Calculated properties

When NbGaBr6 (space group R-3) is calculated with TM, the energy of formation is -0.95 eV/atom. We ran optB86b-vdW on Ba3Ga3Ge2SbO14 (space group P321) (remark: doubtful: it includes the strain energy of another functional's geometry) and found that its energy of formation is -2.35 eV/atom.